First-principles data

According to PBEsol, silica (space group C2/c) (-2.25% uniaxial deformation along [100]) has an electron effective mass m* of 0.56 mₑ. Experimentally, SiO2 (amorphous) has an electron mass of 0.5 m_e (film, tunnelling effective mass, thermally grown thin oxide, Fowler-Nordheim tunnelling).
At the LAK level, Al₂BiLaO₆ (space group I4̄2m) shows an electron effective mass m* of 0.32 mₑ.
At the PBEsol level, Ge₄O₁₆Si₂SnZr (space group Cm) shows an electron effective mass m* of 0.32 mₑ.
At the PBE+D3(BJ) level, B2NP (space group P-6m2) (at 3 GPa) shows an electron effective mass m* of 0.09 mₑ.
At the PBE level, AgClNSb (space group R3m) shows an electron effective mass m* of 0.32 mₑ.
According to PBE, O₆PbSrTi₂ (space group P4/mmm) (remark: doubtful) has an electron effective mass m* of 0.65 mₑ.
According to LDA, GaIn₃S₂Se₂ (space group P3m1) ((0001) biaxial strain, ε = -3.6%) has an electron effective mass m* of 0.13 mₑ.
At the LDA level, pyrite-type MgTe2 (space group Pa-3) shows an electron effective mass m* of 0.39 mₑ.